Compound & Symmetry & System & Functional & Remark & Result \\
\hline
amorphous Si3N4 with 4.3 NH2 and 4.3 NH per nm² & - & (ethylcyclopentadienyl)(pyrrolyl)ruthenium adsorbed, 1.16 nm² cell & transition-state theory on HSE06-D3(BJ)//r2SCAN+rVV10 & not checked against measurements; one patch of a glass that a learned potential made; the slab has a lower form & kB T² d ln k_des/dT for molecular desorption at 250 °C 0.93 eV; log10(k_des/s⁻¹) for molecular desorption at 150 °C 6.8; log10(k_des/s⁻¹) for molecular desorption at 250 °C 9.0; log10(k_des/s⁻¹) for molecular desorption at 350 °C 10.4; log10(k_des/s⁻¹) for molecular desorption at 450 °C 11.4 \\
Os & P63/mmc & Mo migration by the vacancy mechanism, on Os's site, paired with a vacancy of Os & r²SCAN & - & Q_Bader(Mo), lowest-energy state 0.98 e; Mo magnetic moment in the lowest-energy configuration 0.0 μ_B; relaxation volume Ω_rel of the lowest-energy state -2.7 Å^3; closest Mo-Os contact in the lowest-energy structure 2.66 Å \\